First-principles data

compound	system	functional	remark	preferred charge state for a Fermi level at the valence band top of amorphous InGaZnO₄ [e]	q(E_F = E_CBM), a-InGaZnO₄ [e]
N on O's site near the interface of amorphous SiO2 on amorphous InGaZnO4 (model 2)	1.5 Å into the amorphous InGaZnO4 from interface 1	TASK	one site in one model; shallow levels aren't counted	3	-1